DFT results

Task: estimate the HSE06 result for a substitutional Sb impurity at the Ge site (Sb_Ge) (site 1 of 4) in Sn2Si5Ge7 (I-4m2, tetragonal) (site fraction 1/14) (remark: doubtful: it includes the strain energy of another functional's geometry).
Answer: substitution energy E_sub 1.07 eV

Q: What does HSE06 give for In substituting for Zn in Sc2RuZn2 (I4/mmm) (1 in 10)?
A: The substitution energy E_sub is 0.25 eV.